| compound | symmetry | system | theory | remark | result |
|---|---|---|---|---|---|
| isolated H⁰–Ga⁰ atom pair | - | energy: CM frame, scattering: classical, potential: repulsive part, state: lowest found | scalar-relativistic Hartree-Fock | not checked against measurements | momentum-transfer cross section at 100 eV 0.809 Å²; momentum-transfer cross section at 300 eV 0.358 Å²; momentum-transfer cross section at 1000 eV 0.130 Å²; momentum-transfer cross section at 3000 eV 0.0402 Å² |
| diamond cubic Si | Fd-3m | interstitial Os, in its lowest form at each charge | HSE | - | defect relaxation volume in charge state -1 at EF = E_VBM -1.5 Å³; charge-state -1 relaxation volume, Fermi level pinned to the conduction band edge 1.4 Å³; (dE_f/dε_∥)_min over orientations, (001) biaxial strain, tension positive, q = -1, EF = E_VBM 6 meV/%; maximum dE_f/dε over defect orientations for biaxial tensile strain in the (001) plane, q = -1, EF at the VBM 14 meV/%; minimum ∂E_form/∂ε over orientations, uniaxial tension along [110] with lateral relaxation, charge state -1, Fermi level at Ev 3 meV/%; maximum strain derivative of the defect formation energy over orientations, uniaxial tension along [110], charge state -1, Fermi level at the VBM 7 meV/% |
| a-GaZnO (Ga:Zn = 1:1) | - | Zn atom (bonded to 5 O at 1.97 to 2.43 Å), no defects, quench #1 | LAK on r²SCAN geometries | such values missed their lab check; a learned potential made the glass | zinc-67 quadrupolar coupling C_Q -8.0 MHz |
| adsorbate-free Ru(0001) | - | N atom (in C4H12N2Ti; bonded to 2 C and Ti, and to Ru of the surface) of the adsorbed product of the step Ti(NMe2)3* → Ti(NMe2)2* + NMe2* (earlier: Ti(NMe2)4 dissociates at its bond to NMe2), at a coverage of 0.99/nm² | r²SCAN on r²SCAN+rVV10 geometries | the product may have lower forms | ground-state Bader charge of N -1.19 e; Q_Bader of N (final state, incl. core-hole charge) -1.18 e; number of electrons gained by the adsorbate on core-hole formation from Bader analysis, which overestimates the charge transfer 0.73 |
| SiBr4 on the Si-terminated (111) surface of C54-phase TiSi2 | - | - | detailed balance with unit sticking on rev-vdW-DF2 | this method missed its lab check on binding energies | base-10 logarithm of the desorption rate constant in s⁻¹ at 200 °C 12.2; base-10 logarithm of the desorption rate constant in s⁻¹ at 300 °C 12.8; base-10 logarithm of the desorption rate constant in s⁻¹ at 400 °C 13.3 |
| elementary step Al(C2H5)2Cl* → Al(C2H5)Cl* + C2H5* on IrAl(110) with mixed Al/Ir termination | - | - | harmonic transition-state theory on RPBE//rev-vdW-DF2 | - | 200 °C forward rate constant, log10(k/s⁻¹) 11.8; 300 °C forward rate constant, log10(k/s⁻¹) 11.9; 400 °C forward rate constant, log10(k/s⁻¹) 12.0; log10 of the reverse rate coefficient in s⁻¹ per surface site at 300 °C, for unit coverages of the reacting species 7.2; log10 of the reaction probability per incident gas molecule at 300 °C -1.0 |
| amorphous Si3N4 surface with 4.3 NH2 and 4.3 NH groups per nm² | - | C atom (in C9H10O2Ru; bonded to O and Ru, and to N of the surface) of reacted RuCpEt(CO)2 (inserted into a surface Si-N bond), at a coverage of 0.86/nm² | HSE06 ΔSCF on r²SCAN+rVV10 geometries | its lab check passed, but had no case like this; one small patch, and a learned potential made the glass; the surface is metastable, as it has a lower form; other products may be lower | C 1s core-level binding energy (CLBE, from the surface's pre-adsorption vacuum level, aligned to one measured peak) 290.71 eV |
| Pd2Ga | Pnma, No. 62 | after r2SCAN structural relaxation, unit cell with b < a < c | GGA-PBEsol | - | ρ₀λ product along a (constant mean free path approximation) 21.8 ×10⁻¹⁶ Ω m²; (ρ₀λ)_b, constant mean free path 11.4 ×10⁻¹⁶ Ω m²; ρλ along the c axis at constant λ 10.7 ×10⁻¹⁶ Ω m²; ρ0λ from the directionally averaged conductivity in the constant-mean-free-path approximation 13.2 ×10⁻¹⁶ Ω m² |
| amorphous InGaZnO_x (In/Ga/Zn molar ratio 1/2/1) | - | O atom (neighbours Ga at 1.88 Å (which has 4 O), Ga at 1.94 Å (4 O), In at 2.16 Å (5 O), Zn at 2.29 Å (4 O); 2.33 Å from the defect) at an O vacancy (charge +2; the missing O was bonded to 2 Ga and 1 Zn; nearest metals Zn at 2.2 Å, Ga at 2.3 Å, Ga at 2.3 Å, Ga at 3.0 Å and Ga at 3.2 Å) | HSE06 on r²SCAN geometries | such values missed their lab check; a learned potential made the glass | NQCC C_Q for ¹⁷O -3.76 MHz; electric field gradient asymmetry parameter 0.53 |
| Er-substituted m-phase ZrO2 (P21/c) with an Er cation fraction of 6.25% and a compensating O-vacancy fraction of 1.56% | - | no applied stress, one SQS realization with cell contents Zr30Er2O63 | r²SCAN+rVV10 | - | lattice parameter β of the monoclinic cell 99.2 deg; volume per cation site 35.48 Å³ |
| clean TiN(100) | - | reaction Mo(C6H6)2 → C12H11Mo* + H* (by C-H scission, on the surface's metal atoms), cell footprint 1.16 nm² | RPBE//r²SCAN+rVV10 | r2SCAN+rVV10 missed its lab check on barriers | ΔE‡ (from the adsorbed state) 1.40 eV |
| gaseous triethylborane (BEt3) | - | C atom (bonded to 2 H, C and B; one of 3 alike), isolated molecule | RPBE ΔSCF on r²SCAN+rVV10 geometries | - | vacuum-referenced C 1s core-level binding energy calibrated against one experimental peak 289.74 eV; C 1s binding energy shift relative to C bonded to 4 H in gas-phase CH4 -1.10 eV |
| gas-phase reaction TaCl4(NEt2) → TaHCl4 + EtN=CHMe | - | - | transition-state theory on PBE0-D3(BJ) | not checked against measurements; the saddle lies below the separated products | log10 of the high-pressure-limit rate constant in s⁻¹ at 200 °C -7.1; log10 of the high-pressure-limit rate constant in s⁻¹ at 300 °C -3.6; log10 of the high-pressure-limit rate constant in s⁻¹ at 400 °C -1.0 |
| LiCaGe2 | Pnma, No. 62 | after r2SCAN structural relaxation, unit cell with b < a < c | HSE | - | ballistic conductance per unit area across the (001) plane 0.188 ×10¹⁵ S/m²; ballistic conductance per unit area across the (100) plane 0.206 ×10¹⁵ S/m²; ballistic conductance per unit area across the (010) plane 0.332 ×10¹⁵ S/m²; ballistic conductance per unit area across the (110) plane 0.331 ×10¹⁵ S/m²; ballistic conductance per unit area across the (101) plane 0.193 ×10¹⁵ S/m²; ballistic conductance per unit area across the (011) plane 0.323 ×10¹⁵ S/m² |
| CaPdSn | Pnma, No. 62 | after r2SCAN structural relaxation, unit cell with b < a < c | r²SCAN | - | ballistic conductance per unit area across the (111) plane 0.388 ×10¹⁵ S/m² |
| the product complex of the gas-phase ligand exchange Pt(MeCp)(CH3)3 + BH3 → PtH(MeCp)(CH3)2 + BH2CH3 | - | singlet | ωB97X-D3(BJ) | - | entropy minus the summed entropies of the isolated reactants, all at 1 bar and 298 K -150.2 J/(mol K); additional inter-reactant Pt–B bond distance 2.74 Å; MBO of the extra Pt–B bond between the two reactants 0.17; Hirshfeld charge of the first reactant fragment 0.20 e |
| Al5W | P6322, No. 182 | randomly distributed Al vacancies, 6.2 defects per 100 lattice sites, i.e. 8% of the Al sublattice | GGA-PBEsol | many defects may have changed form on relaxing | smallest nearest-neighbour separation between tungsten atoms 4.37 Å; shortest W–Al distance 2.57 Å; smallest nearest-neighbour separation between aluminum atoms 2.60 Å |
| a shorted capacitor of wurtzite Al0.67Sc0.33N (0001) between Pt(111) electrodes | - | 8 cation planes thick, ordered alloy with zigzag chains of the rarer cation, at -1% biaxial strain, fcc Pt strained to fit the film, abrupt single-domain model | PBEsol on r²SCAN+rVV10 geometries | not checked against measurements | normal component of the electric field within the film (negative if directed against the polarisation) 1.9 MV/cm |
| aqueous conversion of [Cu(C4H5NO4)(H2O)]⁻ (distorted T-shaped, singlet, ligand bound by 1 amine N and 1 carboxyl O) to [Cu(C4H5NO4)]⁻ (T-shaped, singlet, ligand bound by 1 amine N and 2 carboxyl O) | - | balanced by liquid water; ligand, in any protonation state: iminodiacetate | ωB97M-V/SMD//B3LYP-D4 with no outer waters | not checked against measurements | standard Gibbs free energy change at 25 °C -1.8 kJ/mol |
| Al-substituted m-phase Hf0.5Zr0.5O2 (P21/c) with an Al cation fraction of 6.25% and a compensating O-vacancy fraction of 1.56% | - | coherent with the (111) plane of the polar phase at +1% biaxial strain, in its own most stable orientation, one SQS supercell (Hf15Zr15Al2O63) | r²SCAN+rVV10 | not checked against measurements; the monoclinic phase is strongly distorted | energy difference from the polar Pca2_1 film, E − E_film(Pca2_1) 46.4 meV per formula unit |
| amorphous InGaZnO_x (In/Ga/Zn molar ratio 3/2/1) | - | O atom (bonded to 1 In and 2 Ga; 3.04 Å from the defect) at an O vacancy holding one H (charge +1; as H on metal; the missing O was bonded to 2 In, 1 Ga and 1 Zn; nearest metals Ga at 1.9 Å, Zn at 2.5 Å, In at 2.7 Å, In at 3.1 Å and In at 3.6 Å) | r²SCAN | such values missed their lab check; a learned potential made the glass; the sign means little, as η is near 1 | NQCC C_Q for ¹⁷O 3.94 MHz; electric field gradient asymmetry parameter 1 |
| amorphous InGaZnO4 | - | O atom (bonded to 1 In and 2 Ga; 2.85 Å from the defect) at interstitial H (charge -1; as H on metal; nearest metals In at 1.8 Å, In at 2.0 Å, Ga at 3.0 Å, Ga at 3.0 Å and In at 3.1 Å) | LAK on r²SCAN geometries | such values missed their lab check; a learned potential made the glass; usually not the lowest form at this charge; includes a lasting rearrangement of the glass | NQCC C_Q for ¹⁷O 4.90 MHz |
| zinc-blende-type Al0.67Sc0.33N alloyed with Ge, with cation-site fractions of 12.5% Ge and 4.17% compensating vacancies | - | no applied stress, one SQS realization with cell contents Al24Sc16Ge6N48 | r²SCAN+rVV10 | - | mean Bader charge on Al atoms 2.48 e; mean Bader charge on Sc atoms 1.87 e; mean Bader charge on Ge atoms 2.03 e; mean Bader charge on N atoms -2.12 e |
| rutile SnO2 | P42/mnm | In on Sn's site, charge -1 | HSE | - | In–O distance to the 2 nearest O neighbors 2.12 Å; force constant k of the In–O stretch (2 nearest O atoms) 6.4 eV/Å²; d(In–O) for the 3rd–6th nearest O atoms 2.14 Å; In–O bond-stretching force constant k (3rd–6th closest O atoms) 5.8 eV/Å² |
| reaction C2H2* → 2 CH* on Al-terminated γ-TiAl(110) | - | - | r²SCAN+rVV10//rev-vdW-DF2 | not checked against measurements; the slab's lower magnetic state isn't used | energy change of the surface reaction, each species adsorbed on its own -0.55 eV |
| SiO2 (amorphous, free surface OH: 1.4 nm⁻²) | - | etch step (*O)3Si(OH) + H2O(g) → (*O)2Si(OH)2 + *OH (H2O breaking the Si-O back bond), at the Si atom initially coordinated to four O atoms at 1.62, 1.64, 1.64 and 1.66 Å, breaking the 1.66 Å bond, 1.45 nm² supercell | r²SCAN+rVV10 | this method missed its lab check on barriers; a higher saddle may lie on the way; one patch of a glass that a learned potential made; one site of one small amorphous model; other bonds change too; the surface is metastable, as it has a lower form | intrinsic activation barrier (referenced to the adsorbed reactants) 1.08 eV; TS energy relative to isolated reactants -0.07 eV; Ea,rev 1.93 eV; largest energy rise from any state to a later one on the reaction profile (overall barrier) 1.08 eV |
| GaSb | - | lanthanum-on-gallium substitution (La_Ga) | DD-RSH-CAM | an unsure finite-size correction; not converged with the cell's size; spin-orbit coupling matters here, and is left out; less sure for a partly filled d or f shell; a charge may not be stable | charge-state transition level (+2/0) referenced to the VBM 0.17 eV; charge-state transition level (+2/0) under the CBM 0.84 eV |
| monolayer H-WTe2 on a polar monolayer of α-In2Se3 | - | 2×2 on √3×√3 cells, rotated by 30°, the polar layer strained to fit, the polar layer's dipole away from H-WTe2, which lies on its sixfold side | r²SCAN+rVV10 | not checked against measurements; rough, as the gap is nearly or fully closed | interlayer BE 15.93 meV/Å^2; vdW gap d_vdW (atomic plane to atomic plane) 3.610 Å; out-of-plane electrostatic potential difference Δφ, vacuum above minus below -0.811 V; electron transfer from the polar layer to H-WTe2 -12.40 ×10¹² cm⁻² |
| subsurface interstitial H under the stepped Mo(321) surface | - | 1.8 H atoms/nm², most stable site up to 2.15 Å deep | rev-vdW-DF2 | - | maximal displacement magnitude among host atoms 0.12 Å; deformation energy E_def of the host lattice 0.21 eV |
| isolated V⁰–Ag⁰ atom pair | - | lowest-lying electronic state obtained | scalar-relativistic r²SCAN | - | highest occupied molecular orbital energy at a separation of 0.25 Å -1.07 eV; highest occupied molecular orbital energy at a separation of 0.3 Å -3.93 eV; highest occupied molecular orbital energy at a separation of 0.35 Å -3.56 eV; highest occupied molecular orbital energy at a separation of 0.4 Å -3.79 eV; highest occupied molecular orbital energy at a separation of 0.45 Å -3.82 eV; highest occupied molecular orbital energy at a separation of 0.5 Å -3.62 eV |
| reactant complex of the gas-phase reaction HfCpCl3 + SiH3OH → Hf(OSiH3)Cl3 + CpH | - | singlet; second reactant: a molecular model of a lone silanol, in its smallest model; surface modeled: silica | PW6B95-D3(BJ)//ωB97X-D3(BJ) | not checked against measurements | ΔH_298 with respect to the isolated reactants -46.7 kJ/mol |
| Cu | Fm-3m, No. 225 | (111) cleavage with In replacing Cu atoms at the fracture plane, indium sheet concentration 4.52/nm², equivalent to 1 in every 4 primitive planar cells, neutral supercell, split at an interlayer distance of 2.06 Å | RPBE on rescaled r²SCAN geometries | not checked against measurements | relaxed work of separation W_sep (both surfaces combined) 1.491 J m-2 |